Al in Fm-3m, cleavage on the (110) plane, cut between atomic planes 1.41 Å apart by DFT-r2SCAN => cohesive stress at a rigid separation of 1.4 Å 8.04 GPa, cohesive stress at a rigid separation of 1.9 Å 5.18 GPa, cohesive stress at a rigid separation of 2.6 Å 2.66 GPa, cohesive stress at a rigid separation of 3.6 Å 0.90 GPa